First-principles data

magnesium tin nitride (MgSnN$_2$) in No. 160, neutral antisite Mg on the Sn sublattice, 28-atom cell, μ$_i$ = μ$_i$(pure element)
functional: MS2
ΔE$_f$: 0.47 eV

W$_2$Mo$_2$S$_7$Se in No. 6, neutral antisite W on the Mo sublattice (next to 5 S and 1 Se), 24-atom cell, μ$_i$ = μ$_i$(pure element)
functional: MACE-MPA-0+D3(BJ) (machine-learned potential)
ΔE$_f$: 0.14 eV

BiAsO4 in I41/a, neutral Bi vacancy, 24-atom cell, from the pure elements
functional: WC
remark: doubtful: it includes the strain energy of another functional's geometry
ΔE$_f$: 8.15 eV

palladium (Pd), neutral Pd vacancy, 27-atom cell, μ$_i$ = μ$_i$(pure element)
functional: PBE
ΔE$_f$: 1.29 eV
lab value: Pd (fcc, Fm-3m): vacancy formation energy = 1.85 eV

orthorhombic mercury monoxide, neutral O-site vacancy, 32-atom cell, Hg-rich growth conditions
functional: PET-MAD-S 1.6 (machine-learned potential)
remark: doubtful: it includes the strain energy of another functional's geometry
ΔE$_f$: 0.48 eV

CoNi$_2$S$_4$ in No. 141, neutral S-site vacancy, 28-atom cell, μ$_i$ = μ$_i$(pure element)
functional: LDA
remark: doubtful: it includes the strain energy of another functional's geometry
ΔE$_f$: 2.89 eV

PbHgSTe in No. 160, neutral S-site vacancy, 32-atom cell, μ$_i$ = μ$_i$(pure element)
functional: PET-MAD-S 1.6 (machine-learned potential)
ΔE$_f$: 0.75 eV

MgO in Fm-3m, neutral Li interstitial, 54-atom cell, O-rich
functional: r2SCAN
remark: doubtful: it includes the strain energy of another functional's geometry
ΔE$_f$: 6.00 eV

orthorhombic platinum monosilicide, neutral native Si interstitial, 32-atom cell, Si-rich growth conditions
functional: r2SCAN
ΔE$_f$: 5.20 eV

Cs$_5$AgSe$_3$ in No. 157, neutral Se-site vacancy, 27-atom cell, μ$_i$ = μ$_i$(pure element)
functional: PET-OMat-S (machine-learned potential)
ΔE$_f$: 2.63 eV

ordered Si$_{0.5}$Ge$_{0.5}$ in No. 44, neutral Ge-site vacancy, -1% biaxial strain in the (001) plane (tetragonal {100}), 32-atom supercell, Si-rich conditions
functional: PBEsol
ΔE$_f$: 3.01 eV

YBiGa$_2$O$_6$ in No. 146, neutral Ga-site vacancy (site 1 of 2), 30-atom cell, μ$_i$ = μ$_i$(pure element)
functional: MACE-MPA-0 (machine-learned potential)
ΔE$_f$: 5.52 eV